Computed values

* titanite-type CaGe2O5 (No. 15): Hartree-Fock calculated smallest valence-to-conduction band gap at the same k-point 13.83 eV
* Hf4SnS9Se (P3m1), at 4 GPa: PBEsol0 calculated smallest valence-to-conduction band gap at the same k-point 2.837 eV